Calculated properties

| formula | symmetry | case | theory | remark | hole mass (harmonic mean over directions) [m_e] |
|---|---|---|---|---|---|
| Hf3ZrO8 | Amm2 | - | PBE | doubtful | 1.270 |
| clinopyroxene calcium magnesium disilicate | - | biaxially strained by +2% in the (001) plane | PBE+D3(BJ) | - | 2.019 |
| zirconium(IV) silicate | Cmmm, no. 65 | - | PBE | - | 1.749 |
| ordered Sn₀.₅Ge₀.₅O₂ | P321, no. 150 | - | PBEsol | - | 1.658 |